HSE06 gives an interstitial W atom in luzonite-type Ga$_{0.75}$Al$_{0.25}$As (ordered phase of the alloy) (remark: a lower state may be missing; a further charge may be stable; this method missed its lab check) a lowest stable charge state of 0.00 e.
HSE06 gives Al-site Ag in wurtzite AlN (P6$_3$mc, #186) (charge -1, spin 1/2, about C3v symmetry, nucleus: N with 4 Al at 1.91 Å, 5.19 Å from the atom with the most spin) a ¹⁴N isotropic hyperfine coupling constant of 6.28 MHz, a dipolar hyperfine coupling T of ¹⁴N (A∥ = A$_{iso}$ + 2T) of 1.39 MHz, a ¹⁴N nuclear quadrupole coupling constant of 0.19 MHz, a η of 0.00, an atomic spin population (Voronoi partitioning) of 0.027 electrons and a s-orbital spin population in the atom's PAW sphere of 0.002 electrons.
r2SCAN molecular dynamics gives the recoil ejection of GaCl from the surface of rearranged form of bare β-Ga2O3(010), then modified (O replaced by 2 Cl: 0.7 per nm²) (outward-normal kick to the whole GaCl group incl. shared ligands, 3 Ga-O and 1 Cl-Ga bonds to the surface, Ga 0.93 Å below the highest atom, 1.37 nm² cell, 0 K, one trajectory, 10.31 eV recoil, departing fragment = kicked atoms plus ligands that stayed on them, minus any that broke away) a fragment rise at 148.15 fs of 3.53 angstrom and a fragment rise at 193.15 fs of 4.03 angstrom.
DD-r2SCAN predicts that a Si vacancy next to Si-site As in α-quartz SiO$_2$ (minimum-energy configuration at every charge state) (remark: the supercell may bias an open shell's anisotropy; depends on the cell's size; not checked against measurements) has a dE_f/dε for biaxial strain in the (001) plane, tension positive, q = 0 of -48 meV/%, a dE_f/dε for uniaxial stress ∥ [100] (ε > 0 in tension, q = 0, min. over orientations) of -73 meV/% and a highest slope of formation energy vs. tensile strain among defect orientations, uniaxial stress along [100], charge 0 of 49 meV/%.
PBEsol predicts that antipolar o-HfO$_2$ (Pbca) with 6.25% Lu cation substitution compensated by 1.56% vacancies on the O sublattice (Hf$_{30}$Lu$_2$O$_{63}$ SQS supercell, one configuration, matched to the polar phase's (111) plane at +2% biaxial strain, own lowest-energy orientation) (remark: not checked against measurements) has a short lattice constant of the pseudocubic cell of 5.053 angstrom, a middle pseudocubic lattice parameter of 5.111 angstrom and a longest edge of the pseudocubic cell of 5.263 angstrom.
r2SCAN+rVV10 gives a Si atom (bonded to 2 H and 2 N, and to 3 Ru of the surface) of intact adsorbed SiH2(NEt2)2 on Ru(0001)-(1×1)-H with H in all fcc hollows (adsorbate coverage of 0.63 per nm²) (remark: at best metastable, as a reacted form is lower) a bond length d(Si-H) of 1.70 angstrom, a shortest Si–N bond length of 1.72 angstrom, a max. Si-N bond distance of 1.77 angstrom, a minimum Si–Ru bond distance to the substrate of 2.39 angstrom, a longest Si–Ru bond length to the surface of 2.96 angstrom and a Δz above the uppermost heavy atom of the adsorbate-free surface of 2.2 angstrom.
r²SCAN gives a •N≡Ga3 dangling bond with an added F, near the interface of Si$_3$N$_4$ on polar-face Al$_{0.25}$Ga$_{0.75}$N (distance from interface 2 1.0 Å, within Al$_{0.25}$Ga$_{0.75}$N, (000-1) N-face in contact with Si$_3$N$_4$) (remark: one site in one model; shallow levels aren't counted; a lower structure may be missing; the passivant doesn't stay bonded at the defect; the defect moves or rebonds away from this site; a nearby site is lower; a lower state of another sort isn't counted; its depth differs with its charge) a charge state with minimum formation energy at the Al$_{0.25}$Ga$_{0.75}$N VBM of 0.00 e and a stable charge q at the Al$_{0.25}$Ga$_{0.75}$N conduction-band edge Fermi level position of -2 e.
HSE06 on r2SCAN geometries predicts that bulk AlP (F-43m) in which 3.12% of the aluminum sites are occupied by germanium (impurity density 7.6×10²⁰ cm⁻³) (non-SOC calculation, ordered array of neutral impurities, host at its undoped r2SCAN lattice constants) (remark: this method missed its lab check; its carriers are neither clearly free nor bound) has a calculated shift in bandgap energy from the undoped to the doped crystal (host-like band edges) of -0.012 eV.
r²SCAN gives ZrO$_2$ (polar orthorhombic, No. 29) doped with La and V on 3.12% and 3.12% of the cation sites respectively (zero stress, single Zr$_{30}$LaVO$_{64}$ SQS cell, homogeneous polarization switching with polar and spacer layers interchanged) (remark: the same calculation in r2SCAN+rVV10 missed its lab check; real films switch at far lower fields) a forward-switching intrinsic E$_c$, from the steepest gradient of the energy–polarization path of 6.3 MV/cm and an intrinsic coercive field for backward switching, from the steepest slope of the energy path of 7.1 MV/cm.
HSE06 predicts that a-In-Ga-O (In:Ga = 1:1) containing an O_i defect (E$_F$ = E$_{CBM}$, μ = ½E(O$_2$)) (remark: a learned potential made the glass; not checked against measurements, and a related check on crystals missed) has a SD of E$_{form}$ over sites (charge state -2) of 0.37 eV.
PBEsol gives the band of the S-H stretch of weakly hydrogen-bonded SH2 bonded to Zn (the lower in wavenumber of 2 such; one mode per cell) at the reacting site after the step S-H* + MoO2Cl2 → S-MoO2Cl* + HCl on sphalerite-type ZnS(110) with a 2:1 mix of molecular and dissociated (SH + H) H$_2$S, totaling one molecule per surface Zn (in-plane cell area of 1.2 nm²) (remark: the product may have lower forms) an avg. bond length (stretching bonds) of 1.397 angstrom.
r2SCAN ΔSCF on HSE06 geometries gives an O atom (bonded to 3 Hf at 2.15 to 2.60 Å and 1 In at 2.18 Å; 2.3 Å from the defect's centre; 0.4 Å into the amorphous HfO2 from the interface) at an O vacancy (charge +2; at the interface) in a stack of amorphous HfO2 on amorphous In2O3 (remark: atoms' shifts narrowly missed their lab check; one small model of the interface; includes a wider rearrangement of the stack; includes this model's interface dipole) an O 1s core-electron binding energy shift (ΔCEBE), zeroed at the interior average of the amorphous In$_2$O$_3$ film without the defect of 0.37 eV.